Calculations on MoO2Cl adsorbed on a silicon-terminated Mo3Si(110) slab precovered with 8.9 oxygen atoms per nm² (1.35 nm² surface supercell) with r2SCAN+rVV10//rev-vdW-DF2 (remark: the same calculation in rev-vdW-DF2 missed its lab check on clean surfaces; the surface itself rearranges; the layer rearranges into a higher form than its reference, and a lower one may exist; the layer has a lower arrangement that the search missed) yield an adsorbate binding energy (negative = attractive) of -4.56 eV and a change in adsorption energy relative to the clean surface (positive = weaker binding) of -0.04 eV.
With rev-vdW-DF2//r2SCAN+rVV10, we obtain for ZnEt2 adsorbed on fluorinated bixbyite Y2O3(111), with 9.3 F per nm² (coverage 0.52 per nm², intact) (remark: not checked against measurements; one of several forms of this termination) an electronic adsorption energy ΔE_ads, exothermic negative of -0.65 eV.
With RPBE//rev-vdW-DF2, we obtain for an additional CH3 adsorbed on Al/Co-terminated CoAl(110) precovered with 6.6 CH3 per square nanometre (0.91 nm² surface supercell) (remark: the same calculation in rev-vdW-DF2 missed its lab check on clean surfaces) an adsorbate binding energy (negative = attractive) of -0.70 eV and a change in adsorption energy relative to the clean surface (positive = weaker binding) of 0.99 eV.
With r2SCAN+rVV10//rev-vdW-DF2, we obtain for Si2H6 adsorbed on the silicon-terminated (112) face of tetragonal MoSi2 already covered with 14.5 fluorine atoms per square nanometer (1.24 nm² surface supercell) (remark: the same calculation in rev-vdW-DF2 missed its lab check on clean surfaces; the surface itself rearranges; the layer rearranges into a lower form than its reference; may include a further rebuilding of the surface) an adsorbate binding energy (negative = attractive) of -0.49 eV and a change in adsorption energy relative to the clean surface (positive = weaker binding) of -0.11 eV.
With r2SCAN+rVV10, we obtain for N2 adsorbed on fluorinated rutile TiO2(110), with 5.2 terminal F and 5.2 bridging F per nm² (coverage 0.87 per nm², intact) (remark: not checked against measurements; depends on the slab's thickness; the surface is metastable, as it has a lower form) an electronic adsorption energy ΔE_ads, exothermic negative of -0.12 eV.
With RPBE-D3//r2SCAN+rVV10, we obtain for aniline adsorbed on GaN(0001), with three F for every four top Ga atoms (adsorbed without dissociation, 0.95/nm²) (remark: not checked against measurements; the slab has an unscreened polarization field; a bond of the surface opens) an electronic adsorption energy ΔE_ads, exothermic negative of -2.85 eV.
Calculations on Al(C2H5)3 adsorbed on Al/Ni-terminated NiAl(110) precovered with 3.0 Me-amd per nm² (1.64 nm² cell, Me-amd: N,N'-dimethylacetamidinate) with RPBE//rev-vdW-DF2 (remark: the same calculation in rev-vdW-DF2 missed its lab check on clean surfaces) yield an adsorbate binding energy (negative = attractive) of 0.35 eV.
Calculations on Ru(acac)2(CO)2 adsorbed on Ru(0001) precovered with 13.2 Al per nm² (1.59 nm² cell, acac: acetylacetonate) with rev-vdW-DF2 (remark: this method missed its lab check on clean surfaces; the surface itself rearranges; the search may have missed a lower arrangement of the layer) yield an adsorbate binding energy (negative = attractive) of -3.44 eV.
Calculations on SiMe4 adsorbed on a free monolayer of WS2 (adsorbed without dissociation, 0.72/nm²) with ωB97M-V//r2SCAN+rVV10 (remark: not checked against measurements) yield an electronic adsorption energy ΔE_ads, exothermic negative of -0.42 eV.
Calculations on SiH4* on Co/Si-terminated CoSi(100) precovered with 4.3 PF3/nm² (1.17 nm² surface supercell) with rev-vdW-DF2 (remark: this method missed its lab check on clean surfaces) yield an adsorbate binding energy (negative = attractive) of -1.02 eV.
Calculations on Al(CH3)2Cl adsorbed on Al-terminated RuAl(100) precovered with 2.5 Me-amd per nm² (1.61 nm² cell, Me-amd: N,N'-dimethylacetamidinate) with RPBE//rev-vdW-DF2 (remark: the same calculation in rev-vdW-DF2 missed its lab check on clean surfaces) yield an adsorbate binding energy (negative = attractive) of 0.64 eV.
With optB88-vdW//rev-vdW-DF2, we obtain for CH3CH(CH3)NH2 on Al/Cu-terminated θ-CuAl2(101) (remark: the same calculation in rev-vdW-DF2 missed its lab check) an adsorbate binding energy (negative = attractive) of -1.21 eV and a ΔE_form with CH4, NH3 and H2 gases as the energy reference of 0.87 eV.
With RPBE//rev-vdW-DF2, we obtain for SiH2F2 on Si/Ti-terminated Ti5Si3(0001) (remark: the same calculation in rev-vdW-DF2 missed its lab check; the program warned about an electronic state) an adsorbate binding energy (negative = attractive) of -1.56 eV and a ΔE_form with HF, SiH4 and H2 gases as the energy reference of -3.77 eV.
With optB88-vdW//rev-vdW-DF2, we obtain for CH3* on Rh(211) with C5H5 preadsorbed at 1.7 nm⁻² (1.78 nm² surface supercell) (remark: the same calculation in rev-vdW-DF2 missed its lab check on clean surfaces; the search may have missed a lower arrangement of the layer) an adsorbate binding energy (negative = attractive) of -2.31 eV.
Calculations on Ni(CO)4 at Ni-terminated Ni2Si(100) (δ phase, b < a < c axis convention) precovered by 3.8 Cl per nm² (1.05 nm² surface supercell) with rev-vdW-DF2 (remark: this method missed its lab check on clean surfaces; the layer rearranges into a higher form than its reference, and a lower one may exist; it may split as it lands) yield an adsorbate binding energy (negative = attractive) of -1.90 eV.
With RPBE//rev-vdW-DF2, we obtain for cyclo[CH(SiI3)CHCHCHCH] adsorbed on Si-terminated ZrSi2(021) (axes c < a < b) (remark: the same calculation in rev-vdW-DF2 missed its lab check) an adsorbate binding energy (negative = attractive) of 0.05 eV and a ΔE_form (ref. HI(g), SiH4(g), CH4(g), H2(g)) of 4.92 eV.
With optB88-vdW//rev-vdW-DF2, we obtain for TaI5 adsorbed on an aluminum-terminated Al3Ta(110) slab precovered with 5.7 iodine atoms per nm² (1.4 nm² surface supercell) (remark: the same calculation in rev-vdW-DF2 missed its lab check on clean surfaces) an adsorbate binding energy (negative = attractive) of -0.90 eV.
Calculations on Al(CH3)Cl2/Co(0001) with rev-vdW-DF2 (remark: this method missed its lab check; a bond is so stretched that an adsorbate may be little more than its pieces; some starts fell apart, so it may be short-lived) yield an adsorbate binding energy (negative = attractive) of -1.84 eV and a formation energy relative to Al(s), CH4(g), HCl(g) and H2(g) of -3.38 eV.
Calculations on SiH(NMe2)3 adsorbed on bare In0.5Ga0.5As(110) (adsorbed without dissociation, 0.69/nm²) with ωB97M-V//r2SCAN+rVV10 (remark: the same calculation in r2SCAN+rVV10 missed its lab check; the alloy is an ordered stand-in) yield an electronic adsorption energy ΔE_ads, exothermic negative of -1.24 eV.
With RPBE-D3//r2SCAN+rVV10, we obtain for BF3 on a fluorinated bixbyite In2O3(111) slab with 3.4 F in bridging sites per nm² (adsorbed without dissociation, 0.56/nm²) (remark: not checked against measurements) an electronic adsorption energy ΔE_ads, exothermic negative of -0.99 eV.
With r2SCAN+rVV10, we obtain for O2 adsorbed on β-Si3N4(0001) with 6.0 Si-H and 6.0 NH per nm² (coverage 0.67 per nm², intact) (remark: not checked against measurements; at best metastable, as a reacted form is lower in r2SCAN+rVV10; a bond of the surface opens) an electronic adsorption energy ΔE_ads, exothermic negative of -1.84 eV.
With rev-vdW-DF2, we obtain for enol Hacac on the unpassivated silver (111) surface (adsorbed without dissociation, 0.87/nm²) (remark: the same calculation in r2SCAN+rVV10 missed its lab check) an electronic adsorption energy ΔE_ads, exothermic negative of -0.56 eV.
Calculations on SiI3N(C(CH3)(NCH(CH3)2))(CH(CH3)2) adsorbed on Ni/Si-terminated NiSi(010) (axes b < a < c) with rev-vdW-DF2 (remark: this method missed its lab check; the surface itself rearranges; a lower, chelated state may have been missed) yield an adsorbate binding energy (negative = attractive) of -0.93 eV and a ΔE_form against gas-phase CH4, NH3, SiH4, HI and H2 of 3.15 eV.
With r2SCAN+rVV10, we obtain for HBr on an otherwise clean Au(111) surface (adsorbed without dissociation, 0.86/nm²) (remark: this method missed its lab check; the real surface's reconstruction is left out) an electronic adsorption energy ΔE_ads, exothermic negative of -0.33 eV.
With r2SCAN+rVV10//rev-vdW-DF2, we obtain for SiHCl3 adsorbed on a silicon-terminated TaSi2(10-12) slab precovered with 15.7 fluorine atoms per nm² (1.53 nm² surface supercell) (remark: the same calculation in rev-vdW-DF2 missed its lab check on clean surfaces; the surface itself rearranges; the layer rearranges into a lower form than its reference; the layer has a lower arrangement that the search missed; the search may have missed a lower arrangement of the layer; may include a further rebuilding of the surface) an adsorbate binding energy (negative = attractive) of -0.42 eV.
With rev-vdW-DF2, we obtain for Si3H8* on Si-terminated NiSi2(111) precovered by PF3* at 1.7 nm⁻² (1.15 nm² surface supercell) (remark: this method missed its lab check on clean surfaces) an adsorbate binding energy (negative = attractive) of -0.62 eV and a change in adsorption energy relative to the clean surface (positive = weaker binding) of -0.09 eV.
Calculations on hexafluoroacetylacetone (enol) adsorbed on hydroxylated monoclinic HfO2(-111), with 2.3 terminal OH, 2.3 bridging OH and 2.3 H2O per nm² (adsorbed without dissociation, 0.76/nm²) with r2SCAN+rVV10 (remark: not checked against measurements; at best metastable, as a reacted form is lower in r2SCAN+rVV10; a bond of the surface opens) yield an electronic adsorption energy ΔE_ads, exothermic negative of -0.93 eV.
With rev-vdW-DF2//r2SCAN+rVV10, we obtain for SiH3(NMe2) adsorbed on fluorinated monoclinic ZrO2(001), with 7.5 bridging F per nm² (adsorbed without dissociation, 0.93/nm²) (remark: not checked against measurements) an electronic adsorption energy ΔE_ads, exothermic negative of -1.05 eV.
With optB88-vdW//rev-vdW-DF2, we obtain for Ni(acac)2 adsorbed on Al-terminated Ni2Al3(10-11) (acac: acetylacetonate) (remark: the same calculation in rev-vdW-DF2 missed its lab check) an adsorbate binding energy (negative = attractive) of -5.76 eV and a formation energy relative to Ni(s), CH4(g), H2O(g) and H2(g) of 5.02 eV.
With r2SCAN+rVV10//rev-vdW-DF2, we obtain for AlH(CH3)2* on Al/Sc-terminated Al3Sc(111) precovered with 4.3 N(CH3)2/nm² (1.16 nm² surface supercell) (remark: the same calculation in rev-vdW-DF2 missed its lab check on clean surfaces) an adsorbate binding energy (negative = attractive) of -1.66 eV.
With ωB97M-V//r2SCAN+rVV10, we obtain for SiMe3(NMe2) adsorbed on bare Si(111), with adatoms and rest atoms (2×2) (adsorbed without dissociation, 0.65/nm²) (remark: the same calculation in r2SCAN+rVV10 missed its lab check) an electronic adsorption energy ΔE_ads, exothermic negative of -1.83 eV.
With RPBE-D3//r2SCAN+rVV10, we obtain for W(NtBu)2(NMe2)2 adsorbed on bare β-Ga2O3(010) (adsorbed without dissociation, 0.49/nm²) (remark: not checked against measurements; the surface is metastable, as it has a lower form) an electronic adsorption energy ΔE_ads, exothermic negative of -3.33 eV.